Computed values

* RhMnSrGe2 [I-4m2, #119]: r2SCAN Sr 4d contribution to N(E_F) in states per eV per Sr atom 0.26, Mn 3d contribution to N(E_F) in states per eV per Mn atom 0.48, Rh 4d contribution to N(E_F) in states per eV per Rh atom 0.55, Ge 4s contribution to N(E_F) in states per eV per Ge atom 0.027, Ge 4p contribution to N(E_F) in states per eV per Ge atom 0.29
* CH8N3O3P [P21, #4]: r2SCAN+rVV10 C46 4.8 GPa
* InMg4Ba2Ge3 [P-4m2, #115]: r2SCAN volume per atom 25.7 Å^3/atom
* ZrSi [Pnma, #62]: r2SCAN K/G 1.54, v_l 7.04 km s⁻¹, shear sound velocity 4.16 km s⁻¹, average elastic wave velocity v_m 4.60 km s⁻¹, Debye temperature 527 K, amorphous limit of the lattice thermal conductivity 1.3 W/mK
* C14H18N4Se2 [P-1, #2]: r2SCAN+rVV10 ΔE_hull 187 meV/atom, cohesion energy 4.62 eV atom⁻¹, crystal density 1.85 g/cc
* Ba2PdAs2O8 [C2/m, #12]: r2SCAN electron DOS mass m_de 7.5 m0, N_C (300 K) 5.2e+20 cm^-3, energy offset of the second conduction band from the first 2.57 eV, hole effective mass 6.3 m0, hole density-of-states effective mass 12 m0, N_V (300 K) 1.1e+21 cm^-3
* ZrHf2ScAs4 [P2/m, #10]: r2SCAN Sc 3d contribution to N(E_F) in states per eV per Sc atom 0.46, Hf 5d contribution to N(E_F) in states per eV per Hf atom 0.68, Zr 4d contribution to N(E_F) in states per eV per Zr atom 0.91, As 4s contribution to N(E_F) in states per eV per As atom 0.008, As 4p contribution to N(E_F) in states per eV per As atom 0.11
* SnRbCsTe3 [P-1, #2]: r2SCAN+rVV10 volume per atom 44.8 Å^3/atom
* FePdPt4P [P4/mmm]: r2SCAN shear modulus 77.9 GPa, Young's modulus (Y) 210 GPa, Poisson's ratio ν 0.35, crystal density 15.5 g/cc, hydrostatic bulk modulus 230 GPa, elastic anisotropy index Aᵁ 0.61
* PbAgAsO4 [P-1, #2]: r2SCAN heat of formation -1.19 eV atom⁻¹
* KSrCu2Cl6 [P-1]: r2SCAN Curie point temperature 13 K, magnetic transition temperature from mean-field theory (MFT) 18 K, Θ_CW 18 K, magnon bandwidth 32 meV
* Mg3In2Sn3 [Immm]: r2SCAN heat of formation -0.05 eV atom⁻¹